First-principles data

Calculations on strontium carbonate [R3m, No. 160] with HSE06 hybrid DFT yield a theoretical least direct gap of 6.47 eV, a density of 3.74 g/cm³ and an energy above competing phases of 36 meV/atom. As measured, SrCO3 (strontianite, Pnma) has a density of 3.78 g/cm³ (given as specific gravity).

Calculations on Ni7O8 [P21/m] with r2SCAN+U yield a theoretical band gap of 0.5 eV.

Calculations on MoB [Pnma] with r2SCAN meta-GGA yield a net moment of 0.0 μB per atom.

Calculations on Mg3ZnSe4 [P-43m] with HSEsol yield a theoretical band gap of 3.1 eV.

Calculations on Ca2(CN2)Te [C2/m, No. 12] with DD-RSH-CAM with spin-orbit coupling yield a theoretical band gap of 3.5 eV.

Calculations on HfWRe [Imma, No. 74] with r2SCAN meta-GGA yield a density of 17.21 g/cm³, an energy above competing phases of -13 meV/atom, a cohesive energy of 7.61 eV/atom and a states at Fermi level of 0.54 per eV per atom.

Calculations on protactinium(V) oxide [I4/m, No. 87] with r2SCAN meta-GGA yield a theoretical least direct gap of 3.05 eV.

With r2SCAN meta-GGA, we obtain for Ti4WSi3 [P-31m] a net moment of 0.0 μB per atom.

Calculations on Rb2KMnF6 [I4/mmm] with r2SCAN+U yield a largest atomic moment of 3.30 μB, a magnetisation of 0.27 T and a lead of parallel spins over the best other order of 0.0 meV per magnetic atom.

With r2SCAN meta-GGA, we obtain for Mg2BeAs2 [P-4m2, No. 115] a density of 3.45 g/cm³, an energy above competing phases of 241 meV/atom and a cohesive energy of 2.97 eV/atom.

Calculations on CuCoF6 [C2/m, No. 12] with r2SCAN+U yield a net moment of 0.2 μB per atom.

With r2SCAN meta-GGA, we obtain for Rh3Ge [Pm-3m, No. 221] a shear modulus of 65 GPa and a Young's modulus of 179 GPa.

With r2SCAN+rVV10, we obtain for Fr3AlCl6 [C2/m] a volume of 33 Å³ per atom.

With r2SCAN+rVV10, we obtain for Al3PS3 [R-3m, No. 166] an energy of formation of -1.0 eV per atom.

Calculations on Pt3Al2 [C2/m, No. 12] with DFT (PBE) yield a volume of 15 Å³ per atom.

With DFT (PBE), we obtain for La2HgMnO6 [P2_1/c, No. 14] a net moment of 0.0 μB per atom.